DFT results

rev-vdW-DF2 gives the reaction HCOOH* → HCO* + OH* on Ru(0001) precovered with 1.3 PhEt per nm² (1.59 nm² cell, PhEt: ethylbenzene) (remark: not checked against measurements; an adsorbed state may be short-lived) a reaction energy for separately adsorbed reactants and products of -0.67 eV.
r2SCAN+rVV10//rev-vdW-DF2 gives the elementary step MoCl$_4$* + B* → MoCl$_3$* + BCl* on Mo(111) (remark: this method puts whole depositions too far uphill) a reaction energy for separately adsorbed reactants and products of -1.34 eV.